First-principles data

With r2SCAN, we obtain for the (101) surface of Y5Sc4Rh4 in I4/m (7.8 Å film) an average DOS within approximately ±0.2 eV of the Fermi level of 0.871 states/eV per atom. With HSE06, we obtain for a slab cut parallel to the (100) plane of TaGa$_{2}$Al (~11 Å slab cut parallel to {110} of the tetragonal parent structure, with Sn occupying the outermost Al sites) an average DOS within approximately ±0.2 eV of the Fermi level of 0.308 states/eV per atom. Calculations on the (100) surface of FeCoPtNi in I-4m2 (7.3 Å film) with r2SCAN+rVV10 yield an average DOS within approximately ±0.2 eV of the Fermi level of 0.785 states/eV per atom, a near-E$_{F}$ spin polarization of -65.13 % and a largest on-site spin moment of 3.288 Bohr magnetons. Calculations on the (001) surface of In4Bi in C2/m (5.5 Å film) with HSE12s (remark: doubtful) yield an average DOS within approximately ±0.2 eV of the Fermi level of 0.370 states/eV per atom. With PBEsol, we obtain for an epsilon1-copper germanide(100) slab in Pmmn, orthorhombic (d$_{slab}$ = 10.4 Å) an average DOS within approximately ±0.2 eV of the Fermi level of 0.350 states/eV per atom. Calculations on the (010) surface of SrMgAgAl2 in Imm2 (9.0 Å film) with HSE06 (remark: doubtful) yield an average DOS within approximately ±0.2 eV of the Fermi level of 0.486 states/eV per atom. Calculations on a tetragonal CaZrIr$_{2}$Al(100) slab in I-4m2, tetragonal (d$_{slab}$ = 8.4 Å) with vdW-DF3-opt1 yield an average DOS within approximately ±0.2 eV of the Fermi level of 0.551 states/eV per atom. With r2SCAN, we obtain for a (110) film of Ti2MoMn3 (about 8 Å thick, with Re for the outermost Mn) an average DOS within approximately ±0.2 eV of the Fermi level of 0.762 states/eV per atom. With HSE06, we obtain for a monoclinic CaAuInGa(100) slab in C2/m, monoclinic (d$_{slab}$ = 15.6 Å) an average DOS within approximately ±0.2 eV of the Fermi level of 0.283 states/eV per atom. Calculations on an orthorhombic YScGe$_{2}$(010) slab in Pmc2$_{1}$, orthorhombic (d$_{slab}$ = 16.7 Å) with r2SCAN+D3(BJ)-ATM yield an average DOS within approximately ±0.2 eV of the Fermi level of 0.584 states/eV per atom. With PBEsol, we obtain for L12-ordered CoPt$_{3}$ an average DOS within approximately ±0.2 eV of the Fermi level of 1.364 states/eV per atom, an average Fermi velocity of 3.367 10⁵ m/s, a near-E$_{F}$ spin polarization of -40.00 % and a largest on-site spin moment of 1.943 Bohr magnetons. In the lab, CoPt3 (Pm-3m) shows an ordered moment of 1.64 μB (L1_2 ordered, for Co, bulk, chemically ordered, polarized neutron scattering). With r2SCAN, we obtain for the (100) surface of TaNb3Ti2C6 in C2/m (9.3 Å film) an average DOS within approximately ±0.2 eV of the Fermi level of 0.397 states/eV per atom. With HSE12s, we obtain for a slab cut parallel to the (110) plane of Sc$_{4}$PdIn$_{3}$ (ca. 9 Å thick, in the ordered crystal's own setting) an average DOS within approximately ±0.2 eV of the Fermi level of 0.550 states/eV per atom. With PBEsol, we obtain for a tetragonal LaCuRhGe$_{2}$(100) slab in I-4m2, tetragonal (d$_{slab}$ = 4.2 Å) an average DOS within approximately ±0.2 eV of the Fermi level of 0.485 states/eV per atom. With HISS, we obtain for a rhombohedral Nb$_{6}$Ru$_{7}$(10-11) slab in R-3m, rhombohedral (d$_{slab}$ = 13.1 Å) an average DOS within approximately ±0.2 eV of the Fermi level of 0.635 states/eV per atom. With HISS, we obtain for a slab cut parallel to the (110) plane of Cu$_{8}$Sb (about 11 Å thick, with silver in place of the outermost copper) an average DOS within approximately ±0.2 eV of the Fermi level of 0.285 states/eV per atom. Calculations on a hexagonal IrAl$_{2}$(10-10) slab in P-62m, hexagonal (d$_{slab}$ = 6.1 Å) with r2SCAN (remark: doubtful) yield an average DOS within approximately ±0.2 eV of the Fermi level of 0.438 states/eV per atom. With vdW-DF3-opt1, we obtain for a rhombohedral Ag$_{5}$Al$_{2}$(10-11) slab in R-3m, rhombohedral (d$_{slab}$ = 10.0 Å) (remark: doubtful: the cells may differ in a second way, such as a distortion that only some of them made, so their differences needn't come from the stated change) an average DOS within approximately ±0.2 eV of the Fermi level of 0.329 states/eV per atom. With HSE06, we obtain for an eta-Ti$_{3}$N$_{2}$(11-20) slab in R-3m, rhombohedral (d$_{slab}$ = 4.5 Å) an average DOS within approximately ±0.2 eV of the Fermi level of 0.182 states/eV per atom. With PBEsol, we obtain for a slab cut parallel to the (110) plane of YbIr (about 12 Å thick, with palladium in place of the outermost iridium) (remark: doubtful) an average DOS within approximately ±0.2 eV of the Fermi level of 0.457 states/eV per atom. Calculations on a rhombohedral SrMg$_{2}$Zn$_{2}$In$_{2}$(11-20) slab in R-3m, rhombohedral (d$_{slab}$ = 9.2 Å) with GAM yield an average DOS within approximately ±0.2 eV of the Fermi level of 0.504 states/eV per atom. With HSE06, we obtain for a slab cut parallel to the (11-20) plane of AuSnAs (slab thickness of about 8 Å, indexed in the ordered cell, Au atoms nearest the surface replaced with Hg) an average DOS within approximately ±0.2 eV of the Fermi level of 0.303 states/eV per atom. With HSE06, we obtain for HoNiGe2 in Cmcm an average DOS within approximately ±0.2 eV of the Fermi level of 0.309 states/eV per atom, a near-E$_{F}$ spin polarization of 1.29 % and a largest on-site spin moment of 4.042 Bohr magnetons. With r2SCAN, we obtain for the (100) surface of Pt2Pd8Bi in C2/m (6.9 Å film) an average DOS within approximately ±0.2 eV of the Fermi level of 1.226 states/eV per atom. With HSE06, we obtain for a tetragonal Co$_{5}$CuGa$_{4}$(110) slab in P4/mmm, tetragonal (d$_{slab}$ = 4.0 Å) an average DOS within approximately ±0.2 eV of the Fermi level of 0.149 states/eV per atom, a near-E$_{F}$ spin polarization of 54.35 % and a largest on-site spin moment of 1.979 Bohr magnetons. Calculations on a hexagonal SrMgZn(11-20) slab in P-6m2, hexagonal (d$_{slab}$ = 7.2 Å) with r2SCAN (remark: doubtful) yield an average DOS within approximately ±0.2 eV of the Fermi level of 0.763 states/eV per atom. With PBEsol, we obtain for a trigonal Zr$_{2}$S(11-20) slab in P-3m1, trigonal (d$_{slab}$ = 10.6 Å) an average DOS within approximately ±0.2 eV of the Fermi level of 0.866 states/eV per atom. With sX-LDA, we obtain for a fluorite-type platinum dialuminide(311) slab in Fm-3m, cubic (d$_{slab}$ = 14.2 Å) an average DOS within approximately ±0.2 eV of the Fermi level of 0.370 states/eV per atom. With vdW-DF3-opt2, we obtain for the (110) surface of MgRhCoSi in F-43m (8.2 Å film) an average DOS within approximately ±0.2 eV of the Fermi level of 0.636 states/eV per atom. With PBEsol+SOC, we obtain for an orthorhombic FePd$_{3}$Cu(001) slab in Cmcm, orthorhombic (d$_{slab}$ = 3.9 Å) an average DOS within approximately ±0.2 eV of the Fermi level of 0.946 states/eV per atom, a largest on-site spin moment of 3.263 Bohr magnetons and a maximum absolute local orbital moment of 0.068 Bohr magnetons. With PBEsol, we obtain for LaCu2GaGe in P4/nmm an average DOS within approximately ±0.2 eV of the Fermi level of 0.421 states/eV per atom. Calculations on rhombohedral Hf$_{2}$TiTe$_{6}$ in R-3, rhombohedral with HSE06+D3(BJ) yield an average DOS within approximately ±0.2 eV of the Fermi level of 0.172 states/eV per atom.